Calculated properties

With r²SCAN, we obtain for RhNi2Cu2Al5 (space group P4mm) (+1% biaxial strain in the (001) plane) an a-axis lattice constant of 2.970 Å, a unit-cell edge length c of 14.29 Å, a theoretical density of 6.356 g/cm³, an average nearest-neighbor distance of 2.522 Å, a minimum first-shell distance around Ni of 2.478 Å and a longest Ni–neighbour distance in the first coordination sphere of 2.970 Å.
Calculations on ordered Ga0.2Al0.8As0.8Sb0.2 (space group Imm2, #44) with MACE-MPA-0 (machine-learned potential) yield a formation energy from the elements of -0.4 eV per atom.
With r²SCAN, we obtain for CuPt-ordered GaP0.5As0.5 (at 1.5 GPa) a relative volume change of -1.788 %.
Calculations on HfTiRhCu3 (space group P4mm, #99) with SevenNet-l3i5 (machine-learned potential) yield an isotropic shear modulus μ (Hill approximation) of 39.43 GPa, an isotropic Young's modulus in the Voigt–Reuss–Hill (VRH) scheme of 108.0 GPa, a c11 of 148.8 GPa, a c12 of 132.3 GPa, a c13 of 113.3 GPa and a c33 of 244.3 GPa.
With mBJ, we obtain for TlH2N (space group P2_1/m, #11) (+1% biaxial strain in the (001) plane) (remark: doubtful: a label or description may not fit the structure that was computed) a calculated bandgap of 1.4 eV.
Calculations on AuAg (space group P2_1/m, #11) with HSE06 yield a N(E) within ~0.2 eV of EF of 0.265 states/eV per atom, an avg. Fermi velocity vF of 12.57 10⁵ m/s, an isotropic shear modulus μ (Hill approximation) of 30.19 GPa, an isotropic Young's modulus in the Voigt–Reuss–Hill (VRH) scheme of 83.19 GPa, a polycrystalline Poisson's ratio ν (Hill average) of 0.378 and an aggregate compressional wave velocity VP of 3.271 km/s.
Calculations on CaLaSeS (space group P4mm, #99) with HISS yield a N(E) within ~0.2 eV of EF of 0.256 states/eV per atom.
Calculations on La2Y3LuO9 (space group P3m1, #156) (-1.6% biaxial strain in the (10-10) plane) with SevenNet-l3i5 (machine-learned potential) yield a ΔE vs. the undeformed cell of 1.312 meV per atom and a mean in-plane stress σ∥ (positive = tensile) of -0.928 GPa.
With DD-r2SCANH, we obtain for CAl4Cl6O (space group R3m, #160) (at 0.5 GPa) a calculated lowest direct bandgap of 4.588 eV.
Calculations on Mn5Ni (space group P63/mmc) with MACE-MPA-0 (machine-learned potential) yield an isotropic shear modulus μ (Hill approximation) of 75.36 GPa, an isotropic Young's modulus in the Voigt–Reuss–Hill (VRH) scheme of 192.2 GPa, a c11 of 257.4 GPa, a c12 of 117.2 GPa, a c13 of 68.10 GPa and a c33 of 265.0 GPa.
With r²SCAN, we obtain for Nb4Al2BC (space group P312, #149) a theoretical density of 6.249 g/cm³, an average nearest-neighbor distance of 2.361 Å, an a-axis lattice constant of 5.435 Å, a unit-cell edge length c of 13.97 Å and an average of the 12 shortest interatomic distances from the Al site of 3.007 Å.
With HSE06, we obtain for WPd6Au2 (space group C2/m, #12) a formation energy from the elements of -0.1 eV per atom.
With r²SCAN, we obtain for Li3NbS2Se2 (space group Cc, #9) a formation energy from the elements of -1.3 eV per atom.
Calculations on Co3PdTe8 (space group C2/m, #12) with OFR2 yield a N(E) within ~0.4 eV of EF of 0.520 states/eV per atom.
With HSE06, we obtain for BaSrGeAs2 (space group P2_1, #4) (+1.5% biaxial strain in the (001) plane) a calculated bandgap of 1.0 eV.
With r²SCAN, we obtain for PtPdSi2 (space group P2_1/m, #11) a minimum first-shell distance around Pd of 2.425 Å and a longest Pd–neighbour distance in the first coordination sphere of 2.904 Å.
With PBEsol, we obtain for GaAlPSb (space group P-4m2) (remark: without LO-TO splitting) a highest-frequency Γ mode without LO–TO splitting of 395 1/cm.
Calculations on copper(I) tetracyanoborate (CuBC4N4) (space group P-43m, #215) with r²SCAN (remark: doubtful) yield a hole eff. mass (directional harmonic avg.) of 3.894 m_e.
Calculations on TiNbGa2As2 (space group P4mm) with rev-vdW-DF2 (remark: doubtful: it includes the strain energy of another functional's geometry) yield a formation energy from the elements of -0.5 eV per atom.
Calculations on TiMnCo6 (space group P4/mmm, #123) with r²SCAN (remark: doubtful) yield a N(E) within ~0.2 eV of EF of 0.707 states/eV per atom, a DOS spin polarization near EF of -57.04 % and a maximum site-projected spin moment of 3.322 μ_B.
Calculations on La2AsBi (space group P4/mmm, #123) with PET-OMAD-S (machine-learned potential) yield a volume per atom of 32 Å^3/atom.
Calculations on C5H5NO3S (space group P2_1/c, #14) (at 4 GPa) with r2SCAN+D3(BJ) yield a lowest Γ-point phonon frequency excluding acoustic modes (imaginary reported as negative) of 35.72 1/cm.
Calculations on Ta2Se3 (space group P2_1/m, #11) (+1.5% uniaxial strain along [100], other dimensions held) with optB88-vdW yield a N(E) within ~0.2 eV of EF of 0.437 states/eV per atom.
Calculations on HgSbAs (space group P3m1, #156) with MS0 yield a N(E) within ~0.2 eV of EF of 0.318 states/eV per atom and an avg. Fermi velocity vF of 9.147 10⁵ m/s.
Calculations on CrMn2Co (space group Fm-3m, #225) with r²SCAN (remark: doubtful: the run may have ended in a false, metastable or unconverged electronic or spin state) yield a N(E) within ~0.2 eV of EF of 1.091 states/eV per atom, an avg. Fermi velocity vF of 1.903 10⁵ m/s, a DOS spin polarization near EF of 67.06 %, an isotropic shear modulus μ (Hill approximation) of 30.24 GPa, an isotropic Young's modulus in the Voigt–Reuss–Hill (VRH) scheme of 85.16 GPa and a c11 of 163.9 GPa.
Calculations on potassium hexaiodotellurate(IV) (K2TeI6) (space group R-3, #148) with PET-MAD-S 1.6+D3(BJ) (machine-learned potential) yield a c44 of 5.17 GPa and a polycrystalline Poisson's ratio ν (Hill average) of 0.345.
With vdW-DF2, we obtain for ordered Hf0.5Ti0.5TaO4 (space group P2/m, #10) a reflectivity R(λ = 589 nm) of 5.895 %, a refractive index at 589 nm of 1.639, an extinction coefficient at 589 nm of 0.043, a refractive index at 193 nm of 1.890 and an extinction coefficient at 193 nm of 1.088.
Calculations on Ba3MoN3 (space group Cmcm, #63) with HSE06 (remark: doubtful: it includes the strain energy of another functional's geometry) yield a formation energy from the elements of -0.7 eV per atom.
With PBEsol, we obtain for Sr2Ag2SeTeF2 (space group Cmm2) (remark: doubtful) a mean clamped-ion dielectric constant of 6.309 and a direction-averaged n(0) of 2.512.
With PBEsol, we obtain for Fe4PtNi (space group Cmmm, #65) (-0.8% biaxial strain in the (001) plane) a volume per atom of 12 Å^3/atom.
Calculations on Ti2MoNi (space group Fm-3m) with PBEsol yield a volume per atom of 14 Å^3/atom.
With r2SCAN+D3(BJ), we obtain for RuO4 (space group C2/c) (+2% biaxial strain in the (001) plane) (remark: doubtful) a hole eff. mass (directional harmonic avg.) of 2.620 m_e.